[r²SCAN+SOC] Y4NbN5 (space group I4): electronic density of states near the Fermi level (within about 0.2 eV) = 0.283 states/eV per atom
[PBEsol] Ti5NbZn6 (space group Immm, #71), (001) face, film thickness 17.8 Å: electronic density of states near the Fermi level (within about 0.2 eV) = 0.907 states/eV per atom, spin polarisation near the Fermi level = -4.03 %, maximum spin magnetic moment on a single atom = 0.767 Bohr magnetons
[r²SCAN+D4] CaAuIn (space group Pnma, #62), (100) face, film thickness 10.9 Å: electronic density of states near the Fermi level (within about 0.2 eV) = 0.496 states/eV per atom
[PBEsol] SrCu2As2, (100)-oriented film, ca. 11 Å thick, in the ordered crystal's own setting: electronic density of states near the Fermi level (within about 0.2 eV) = 0.325 states/eV per atom
[r²SCAN+SOC] Y2PdGe (space group Amm2, #38): electronic density of states near the Fermi level (within about 0.2 eV) = 0.433 states/eV per atom, mean Fermi velocity ⟨v_F⟩ = 3.773 10⁵ m/s
[r²SCAN] ZrRhZnIn (space group F-43m, #216): electronic density of states near the Fermi level (within about 0.2 eV) = 0.409 states/eV per atom, mean Fermi velocity ⟨v_F⟩ = 2.876 10⁵ m/s
[rev-vdW-DF2] La4YIn5 (space group P4/mmm, #123), (101) face, film thickness 11.2 Å: electronic density of states near the Fermi level (within about 0.2 eV) = 1.067 states/eV per atom
[r²SCAN+D3(BJ)] NbF4 (space group I4/mmm, #139), freestanding sheet, 2-layer stack (remark: doubtful: the average over energy may be far from the value at the Fermi level itself, and can even change the other way): electronic density of states near the Fermi level (within about 0.2 eV) = 0.338 states/eV per atom